1. clean (110) facet of W, reaction [S]* + Mo(NtBu)2(NMe2)2 → NMe2* + [S]Mo(NtBu)2(NMe2)* (Mo(NtBu)2(NMe2)2 = bis(tert-butylimido)bis(dimethylamido)molybdenum) at a full inhibitor layer of butanethiol (bound by BuSH → C4H9* + S* + ½ H2; 2.7 per nm²), slab cell with a surface area of 1.48 nm²: optB88-vdW//r²SCAN+rVV10 (remark: not checked against measurements; the separated products may be too high) overall energy change of reaction from isolated reactants to isolated products 3.33 eV
2. Cu2O(100) with 5.6 bridging OH/nm² (model of native copper oxide), reaction O-H* + RuCp2 → O-Ru(C5H5)* + CpH (RuCp2 = bis(cyclopentadienyl)ruthenium), slab cell with a surface area of 1.43 nm²: r²SCAN+rVV10 QTAIM charge of the reacting O atom at the transition state -1.11 e, QTAIM charge of the reacting H atom at the transition state 0.38 e, QTAIM charge of the reacting Ru atom at the transition state 0.79 e
3. a-InGaZnO (In:Ga:Zn = 3:1:2), O atom (neighbours Zn at 1.84 Å (which has 3 O), Ga at 1.86 Å (3 O), Zn at 2.13 Å (4 O); 2.45 Å from the defect) at an O vacancy (charge +1; the missing O was bonded to 1 In, 1 Ga and 2 Zn; nearest metals Ga at 1.9 Å, Zn at 2.0 Å, Zn at 2.4 Å, In at 2.6 Å and In at 3.4 Å): HSE06 on r²SCAN geometries (remark: a learned potential made the glass; this form is never the stable one in HSE06) local s spin magnetization inside the PAW sphere 0.006 electrons, on-site p spin magnetisation within the PAW radius 0.060 electrons
4. single layer of MoS2 in which 0.7 sulfur atoms per nm² have each been exchanged for 2 O, removal of one surface atom as SO(g), A = 1.40 nm² per surface cell: r²SCAN+rVV10 (remark: not checked against measurements; an upper bound) removal energy of the most easily removed site found, with surface species providing any ligands 3.76 eV
5. gaseous ZrO(OH)⁺, singlet, cation of: hydroxooxozirconium: ωB97X-D3(BJ) Zr partial atomic charge (Hirshfeld) 1.45 e, Hirshfeld charge of the monatomic O ligand on the Zr center -0.36 e, OH group charge (Hirshfeld) -0.09 e
6. clean Au(111) single-crystal surface, ordered monolayer of the alkyne C20H38 (R-C≡CH → RCC* + ½ H2, R = octadecyl), 5.49 molecules per square nanometre, with 2 in the computational cell: optB88-vdW on rev-vdW-DF2 geometries (remark: not checked against measurements; noisy by about 0.05 eV; without the herringbone reconstruction) work function of the surface without the monolayer 5.49 eV
7. Al in Fm-3m, cubic, [110] compression with full transverse and shear relaxation: r²SCAN (remark: past the first instability in r2SCAN) separation r(Al–Al) of the neighboring atoms pulled apart most under compression to 25% strain 3.157 Å
8. NH2/H-terminated AlN(10-10), with one NH2 per surface Al and one H per surface N, reaction N-H* + AlEt3 → N-AlEt2* + C2H6 (first ligand exchange), lateral cell area of 0.93 nm²: r²SCAN+rVV10 (remark: not checked against measurements) energy of adsorption before reaction, with negative values for bound states -1.63 eV, reaction energy after desorption of the gaseous product, relative to the separated reactants -2.30 eV, energy change from the separated reactants to the separated products, at the energetically preferred site found -2.70 eV, pre-desorption reaction energy, from separated reactants to adsorbed products -2.63 eV, energy cost of desorbing the gaseous product from the surface 0.33 eV